RPBE ΔSCF on r2SCAN+rVV10 geometries gives an I atom (bonded to H, and to Cu of the surface) of intact adsorbed HI on adsorbate-free Cu (111) facet (coverage 1.14 × 10¹⁴ cm⁻²) (remark: its lab check passed, but had no case like this; at best metastable, as a reacted form is lower) a BE(I 3d5/2) relative to the Fermi edge with single-line experimental calibration of 620.76 eV.